HSE06 gives tetragonal Pt5InGe (No. 123) a C33 of 289.4 GPa, a C44 of 80.80 GPa, an isotropic Poisson ratio (VRH) of 0.343, a polycrystalline longitudinal elastic wave velocity v_l of 4.284 km s⁻¹, an isotropic aggregate V_S of 2.096 km s⁻¹ and a θ_D from the mean sound velocity of 276.7 K.
HISS predicts that Au5NiAs (P4/mmm) (remark: doubtful: it relaxed to a cell whose proportions differ from the given one's by over 8%) has a C33 of 133.3 GPa, a C44 of 24.44 GPa, an isotropic Poisson ratio (VRH) of 0.425, a polycrystalline longitudinal elastic wave velocity v_l of 3.099 km s⁻¹, an isotropic aggregate V_S of 1.117 km s⁻¹ and a θ_D from the mean sound velocity of 145.1 K.
r²SCAN gives Pt2CoAl3 (P4/mmm) a C33 of 254.2 GPa, a C44 of 94.55 GPa, an isotropic Poisson ratio (VRH) of 0.333, a polycrystalline longitudinal elastic wave velocity v_l of 5.296 km s⁻¹, an isotropic aggregate V_S of 2.650 km s⁻¹ and a θ_D from the mean sound velocity of 373.4 K.
r²SCAN predicts that Ga2PtNiN (P4/mmm) (at 10 GPa) has a C33 of 434.9 GPa, a C44 of 7.34 GPa and an isotropic Poisson ratio (VRH) of 0.439.